First-principles data

monoclinic NbYO4 (No. 13) | PBEsol | average high-frequency dielectric constant: 4.983 | n∞ (orientational average): 2.232
rhombohedral Zn3CaSeTe3 (No. 160), ε_biax = +0.8% in the (0001) plane | PBEsol (remark: doubtful) | average high-frequency dielectric constant: 7.535 | n∞ (orientational average): 2.745
CsKZrF6 (P312), -1.5% biaxial strain in the (10-10) plane | r²SCAN | average high-frequency dielectric constant: 1.887 | n∞ (orientational average): 1.374
rhombohedral AlZnSbTe (No. 160), ε = +2% along [1-100], all other strain components zero | AK13 | average high-frequency dielectric constant: 8.178 | n∞ (orientational average): 2.860